Calculated properties

Fe2Ni3Au [P4/mmm, no. 123] was studied in rev-vdW-DF2, where its density of states within about 0.2 eV of the Fermi energy equals 0.821 states/eV per atom, its electron spin polarization in an energy window around E_F equals -58.97 % and its largest atomic spin magnetic moment equals 2.596 μB.